First-principles data

Rb2SrMn4P4 (I4/mmm)
functional: r2SCAN+rVV10
incompressibility: 33 GPa

Hf6CrMn3Ga2N2 (R-3m)
functional: r2SCAN
incompressibility: 141 GPa